Calculated properties

Q: What does HSE06 hybrid DFT give for AgCuScY (P4mm)?
A: The calculated energy gap is 0.00 eV.

Task: estimate the r2SCAN0 result for HfO4Sn (Pmmm).
Answer: calculated energy gap 5.00 eV

Q: What does HSE06 hybrid DFT give for MgAl2O4 (Cmcm)?
A: The calculated energy gap is 7.13 eV.

Q: What does HSEsol+SOC give for RuY (Pm-3m)?
A: The calculated energy gap is 0.00 eV.